Computed values

single O2 molecule in an interstitial position in low-density (5.24 g/cm³) amorphous InGaZnO4, site next to a void, relaxing at q = 0 to triplet O2 with no O–metal bonds, Fermi level at the CBM, referenced to gas-phase O2; HSE06 (remark: a learned potential made the glass; not checked against measurements, and a related check on crystals missed; without dispersion; one site in one model); defect formation energy E^f[X^q] for q = 0 0.05 eV
hydrolytic cleavage of the Si-Si bond of Si(OH)3-SiH3 in liquid water (cluster model for Si), +2 explicit H2O, pure H2O, associative; DLPNO-CCSD(T)/CBS//B3LYP-D4 plus ωB97M-V/SMD solvation (remark: this method missed its lab check; a structure keeps a stray imaginary mode); ΔG(INT3) vs. separated reactants (bond broken, new group on the center, 25 °C) 102.5 kJ/mol